Simulation summary

NiPt₂Te₆ (R3̄)
functional: DFT-HSE06
remark: doubtful: it includes the strain energy of another functional's geometry
ΔE_mix vs. P3̄m1 PtTe₂ and P3̄m1 NiTe₂: 5.866 meV/atom